Calculated properties

| crystal | space group | case | theory | remark | result |
|---|---|---|---|---|---|
| Ta3N5 (amorphous) | - | reaction Ta-N + NH3 → Ta-NH2 + H-N of one molecule with one Ta-N bond, at one 1.97 Å bond picked for a low transition state, with the attacked Ta bonded to 5 N, and the leaving N to 3 Ta at angles of 100° and 135° to the bond | PBE0-D3(BJ) on r2SCAN+rVV10 geometries | barely checked against measurements; a learned potential made the glass; other bonds change too; probably about 0.2 eV too low, to judge by coupled cluster on molecules; the search is unsure in glasses with a metal; includes the molecule's move from another atom, where it may react more easily; the attacked bond doesn't fully break | activation barrier (from the molecule's lowest state beside the bond) 0.57 eV |
| tetragonal HfO2 | P42/nmc, no. 137 | silver on the hafnium site (Ag_Hf) | G₀W₀@r2SCAN + r2SCAN relaxation energies | less sure for a partly filled d or f shell; the host's gap may be too narrow; not converged with the cell's size; not checked against measurements | transition level above valence band (+1/-1) 1.49 eV; transition level above valence band (-1/-2) 1.74 eV; transition level above valence band (-2/-3) 2.25 eV; transition level above valence band (-3/-4) 6.30 eV |
| 2H-phase MoS2 (P63/mmc) with 1.56% Br-for-S substitution (dopant concentration 5.8×10²⁰ cm⁻³) | - | bulk layered crystal, periodic array of neutral dopants, at the undoped r2SCAN+rVV10 lattice, site symmetry m, no spin-orbit coupling | LAK on r2SCAN+rVV10 geometries | not checked against measurements; another form is close in energy, and other methods may prefer it; other states lie between the host-like edges | calculated change in the band gap on doping (between the host-like band edges) -0.011 eV |
| H2 adsorbed on Mo(321) precovered with 1.8 PhEt per nm² | - | 1.67 nm² cell, PhEt: ethylbenzene | rev-vdW-DF2 | it may split as it lands | net Bader charge on the adsorbate -0.21 e; work function change on adsorption -0.02 eV; highest harmonic wavenumber of the adsorbate 2170 cm-1 |